DFT results

Task: estimate the r²SCAN result for Si in an interstitial position in CuAu-ordered Ga0.5Al0.5As [P-4m2] (an ordered alloy).
Answer: distance from the Si atom to its nearest neighbour, Ga (charge -1) 2.30 Å and distance from the Si atom to its nearest neighbour, Ga (charge -2) 2.27 Å